Simulation summary

Crystal  Case  Method  Remark  Δ‡G at 25 °C (greatest increase from the reactants or any preceding local minimum) [kJ mol⁻¹]  log10 of the Eyring rate constant per bond (s⁻¹) at 25 °C and 1 M etchant
HF2⁻-induced splitting of SiH3-SnH3 (SiGeSn model cluster) at its Si–Sn bond under aqueous conditions  3 extra explicit H2O, [etchant] = 1 M, associative pathway  ωB97M-V/C-PCM//B3LYP-D4  this method missed its lab check  53.3  3.5